Crystal; Method; Remark; Result
amorphous Hf80Si12Y8 oxynitride with 34% N; DFT-r2SCAN; a learned potential made the glass; ε(0) 21.242
amorphous Ge23Se48Te29; r2SCAN+rVV10; a learned potential made the glass; static permittivity εs 13.4
glassy (B2O3)0.328(SiO2)0.507(Na2O)0.164; DFT-r2SCAN; a learned potential made the glass; ε(0) 4.535
glassy (ZnO)0.61(SnO2)0.39; DFT-r2SCAN; a learned potential made the glass; ε(0) 13.934
glassy (La2O3)0.391(Y2O3)0.172(HfO2)0.25(ZrO2)0.188; DFT-r2SCAN; a learned potential made the glass; ε(0) 23.098
glassy Ge21Te14S65 (at.%); DFT-r2SCAN; a learned potential made the glass; ε(0) 7.946
glassy (ZrO2)0.448(HfO2)0.402(Al2O3)0.149; DFT-r2SCAN; a learned potential made the glass; ε(0) 18.446
glassy Hf0.79Si0.21O1.607N0.262; DFT-r2SCAN; a learned potential made the glass; ε(0) 16.491
glassy (TiO2)0.691(HfO2)0.245(Nb2O5)0.064; DFT-r2SCAN; a learned potential made the glass; ε(0) 28.702
glassy Ge36Te29Se35 (at.%); DFT-r2SCAN; a learned potential made the glass; ε(0) 16.469
amorphous Ta58Hf24Nb18 oxide; DFT-r2SCAN; a learned potential made the glass; ε(0) 17.149
glassy (Nb2O5)0.408(SiO2)0.592; DFT-r2SCAN; a learned potential made the glass; ε(0) 11.892
glassy (Ta2O5)0.695(TiO2)0.305; DFT-r2SCAN; a learned potential made the glass; ε(0) 19.647
amorphous Si64B18Mg18 oxide; DFT-r2SCAN; a learned potential made the glass; ε(0) 4.655
amorphous Si82Zr18 oxynitride with 82% N; DFT-r2SCAN; a learned potential made the glass; ε(0) 10.235
amorphous Ge27In18Se29Te26; DFT-r2SCAN; a learned potential made the glass; ε(0) 20.862
amorphous Zr38Ta36Si26 oxide; DFT-r2SCAN; a learned potential made the glass; ε(0) 14.129
amorphous Al67Ba23Si10 oxide; DFT-r2SCAN; a learned potential made the glass; ε(0) 9.488
amorphous In73Zn27 oxide; DFT-r2SCAN; a learned potential made the glass; ε(0) 14.773
glassy Ge21As49Te20S10 (at.%); DFT-r2SCAN; a learned potential made the glass; ε(0) 20.637
glassy (Al2O3)0.386(Y2O3)0.189(HfO2)0.283(ZrO2)0.142; DFT-r2SCAN; a learned potential made the glass; ε(0) 14.506
glassy (SiO2)0.684(CaO)0.263(B2O3)0.053; DFT-r2SCAN; a learned potential made the glass; ε(0) 5.860
glassy (In2O3)0.258(SiO2)0.302(SnO2)0.289(MgO)0.151; DFT-r2SCAN; a learned potential made the glass; ε(0) 12.760
glassy (In2O3)0.504(WO3)0.315(Ga2O3)0.071(SnO2)0.11; DFT-r2SCAN; a learned potential made the glass; ε(0) 17.337